We ran PBEsol on a LaNi2Si(11-20) slab (R-3m) (6.0 Å film) and found that its surface energy σ is 1.63 J m-2.
We ran PBEsol on the (100) surface plane of titanium dioxide(B) (11.6 Å film) (remark: doubtful: a label or description may not fit the structure that was computed) and found that its E_vac − E_VBM is 6.09 eV. Experiment gives TiO2 (phase not stated) an ionisation energy of 7.3 eV.
When an isolated sheet of antimony sulfide (Pnma) (3 layers) is calculated with HSE06@PBE (remark: doubtful: the step to a band edge, which was taken from another method's bands, may not hold here), the calculated band-gap energy is 1.77 eV. As measured, bulk Sb2S3 (Pnma) has a band gap of 1.7 eV (0 K).
When a dizirconium silicide(101) slab (I4/mcm) (4.1 Å film) is calculated with vdW-DF-cx, the work function Φ is 3.12 eV.
We ran r²SCAN on silicon carbide (C2/m) and found that its E_f is 0.22 eV/atom. When SiC (phase not stated) is measured, the formation enthalpy is -65.3 kJ/mol (298 K, marked uncertain).
We ran HSE06@PBE on CdZn2Se3 (P63mc) and found that its calculated maximum gap around the Fermi energy is 1.786 eV and its calculated energy gap between occupied and unoccupied states is 1.786 eV.
We ran PBE on InAl2N3 (P3m1) and found that its mean atomic volume is 12.4 Å³ per atom.
When the (100) surface of SiGe (Iba2) (10.2 Å film, hydrogen-capped) is calculated with LDA, the E_vac − E_VBM is 4.27 eV.